PBEsol ΔSCF on r²SCAN+rVV10 geometries run on a-Al2O3 functionalized with OH at 7.2 groups/nm², surface Al atom (bonded to 2 O, and to 2 F of the adsorbate; 0.5 Å below the adsorbate-free surface's top heavy atom) beside reacted F2 (split into 2 × F (on Al)), coverage 0.90 per nm² (remark: its lab check passed, but had no case like this; one small patch, and a learned potential made the glass; the surface is metastable, as it has a lower form; other products may be lower) finished: ΔEB(Al 2p3/2) relative to the substrate line = 0.94 eV